[r2SCAN shifted to the HSE06 gap] BaAl4As2O12 (#87): long-wavelength refractive index = 1.78, optical dielectric constant = 3.18, refractive index at 589 nm = 1.80, long-wavelength birefringence = 0.022, birefringence at a wavelength of 589 nm = 0.021, Abbe number = 66
[r2SCAN+U+rVV10] Na2InVBr6 (#1): NN V–Br separation = 2.55 Å, NN Na–Br separation = 2.88 Å, NN In–Br separation = 3.05 Å